Simulation summary

We ran r²SCAN+D3(BJ) on BiSb3S8 [Cm] and found that its mixing energy relative to BiS2 and SbS2 in the C2/m structure is 3.855 meV atom⁻¹.